Calculated properties

zinc-blende Sn$_{0.5}$Ge$_{0.5}$
functional: PET-OMAD-S (machine-learned potential)
highest Γ-point phonon frequency of the simulation cell: 227.1 cm-1

ordered Si$_{0.5}$Sn$_{0.25}$Ge$_{0.25}$ in Cc, No. 9
functional: PBEsol
highest Γ-point phonon frequency of the simulation cell: 479.5 cm-1
mixing enthalpy with respect to C2/c SiGe and C2/c SiSn: 8.460 meV atom⁻¹

Cd$_7$S$_4$Te$_2$Se in Imm2, No. 44
functional: HSE06
highest Γ-point phonon frequency of the simulation cell: 283.4 cm-1
mixing enthalpy with respect to Imm2 Cd$_7$S$_4$Se$_3$ and Imm2 Cd$_7$S$_4$Te$_3$: 0.488 meV atom⁻¹

SbTaO$_4$ in Pnc2, No. 30
functional: PBEsol
highest Γ-point phonon frequency of the simulation cell: 803.6 cm-1

lutetium oxyselenide (Lu$_2$O$_2$Se) in P$\bar{3}$m1, No. 164
functional: PBEsol
highest Γ-point phonon frequency of the simulation cell: 519.9 cm-1

CoGa2Se4 in I-42m, -0.75% biaxial strain in the (001) plane
functional: PBEsol
highest Γ-point phonon frequency of the simulation cell: 277.6 cm-1
maximum atom-resolved spin moment: 2.024 μB
ΔE vs. the undeformed cell: 0.587 meV atom⁻¹
avg. in-plane stress (+ = tension): -0.559 GPa

ZnGa$_2$SiP$_4$ in I$\bar{4}$2m, No. 121
functional: PBEsol
highest Γ-point phonon frequency of the simulation cell: 467.9 cm-1

Cs$_3$La$_3$Te$_5$S in Cm, No. 8
functional: r²SCAN
highest Γ-point phonon frequency of the simulation cell: 186.0 cm-1
mixing enthalpy with respect to R3m CsLaTe$_2$ and R3m CsLaS$_2$: 10.27 meV atom⁻¹